First-principles data

Compound  Space group  Case  Method  Defect formation energy [eV]
Co2PtPdSi4  Pm  neutral Co vacancy (next to 2 Co, 2 Pt and 6 Si), 32-atom cell, chemical potentials of the pure elements  GGA-PBEsol  2.2